DFT results

formula; method; atomic charge of Ni in the first reactant from Hirshfeld population analysis [e]; r(I-H) for the reacting bond of reactant 2 [angstrom]; MBO of the reacting I–H bond in reactant 2; Hirshfeld charge of the iodine atom in the second reactant [e]
formation of NiHCl2I from NiCl2 and HI by gas-phase oxidative addition; ωB97X-D3(BJ); 0.41; 1.61; 0.99; -0.06